Task: estimate the RPBE//rev-vdW-DF2 result for an adlayer of C6H6 on Al-terminated Al3Ti(110) (1.87 nm² cell) (remark: not checked against measurements).
Answer: adsorption energy per adsorbate averaged over the adlayer, 0.5 per square nanometre, negative if bound 0.19 eV, adsorption energy per adsorbate averaged over the adlayer, 1.1 per square nanometre, negative if bound 0.21 eV, adsorption energy per adsorbate averaged over the adlayer, 1.6 per square nanometre, negative if bound 0.21 eV and adsorption energy per adsorbate averaged over the adlayer, 2.1 per square nanometre, negative if bound 0.23 eV

Q: What does RPBE//rev-vdW-DF2 give for an adlayer of NH3 on Ni(111) (0.85 nm² cell) (remark: not checked against measurements)?
A: The adsorption energy per adsorbate averaged over the adlayer, 1.2 per square nanometre, negative if bound is -0.47 eV, the adsorption energy per adsorbate averaged over the adlayer, 2.4 per square nanometre, negative if bound is -0.36 eV, the adsorption energy per adsorbate averaged over the adlayer, 3.5 per square nanometre, negative if bound is -0.25 eV, the adsorption energy per adsorbate averaged over the adlayer, 4.7 per square nanometre, negative if bound is -0.18 eV and the adsorption energy per adsorbate averaged over the adlayer, 5.9 per square nanometre, negative if bound is -0.01 eV.

Task: estimate the rev-vdW-DF2 result for CO-covered Ru(101̄5) (slab area 1.35 × 10⁻¹⁴ cm² per cell).
Answer: adsorption energy per adsorbate averaged over the adlayer, 15.5 per square nanometre, negative if bound -1.50 eV

Q: What does rev-vdW-DF2 give for NH₃-covered Ir(211) (slab area 1.09 × 10⁻¹⁴ cm² per cell) (remark: at best metastable in rev-vdW-DF2)?
A: The adsorption energy per adsorbate averaged over the adlayer, 9.1 per square nanometre, negative if bound is -0.60 eV.

Task: estimate the RPBE//rev-vdW-DF2 result for the CO* adlayer on hexagonal MoSi₂(101̄1) (Si termination) (slab area 1.07 × 10⁻¹⁴ cm² per cell) (remark: not checked against measurements).
Answer: adsorption energy per adsorbate averaged over the adlayer, 0.9 per square nanometre, negative if bound -0.96 eV, adsorption energy per adsorbate averaged over the adlayer, 3.7 per square nanometre, negative if bound -0.72 eV, adsorption energy per adsorbate averaged over the adlayer, 5.6 per square nanometre, negative if bound -0.57 eV, adsorption energy per adsorbate averaged over the adlayer, 7.5 per square nanometre, negative if bound -0.45 eV and adsorption energy per adsorbate averaged over the adlayer, 9.4 per square nanometre, negative if bound -0.31 eV

Task: estimate the optB88-vdW//rev-vdW-DF2 result for an overlayer of CO on Si-terminated CoSi₂(111) (slab area 1.12 × 10⁻¹⁴ cm² per cell) (remark: not checked against measurements).
Answer: adsorption energy per adsorbate averaged over the adlayer, 12.6 per square nanometre, negative if bound -0.63 eV

Q: What does optB88-vdW//rev-vdW-DF2 give for NO-covered Sc/Si-terminated ScSi(010) (c < a < b setting) (slab area 1.16 × 10⁻¹⁴ cm² per cell) (remark: not checked against measurements; at best metastable in rev-vdW-DF2)?
A: The adsorption energy per adsorbate averaged over the adlayer, 0.9 per square nanometre, negative if bound is -3.59 eV.

Task: estimate the optB88-vdW//rev-vdW-DF2 result for CO adlayer on the Ru/Si-terminated RuSi(110) surface (CsCl structure) (slab area 0.97 × 10⁻¹⁴ cm² per cell) (remark: not checked against measurements).
Answer: adsorption energy per adsorbate averaged over the adlayer, 12.3 per square nanometre, negative if bound -1.01 eV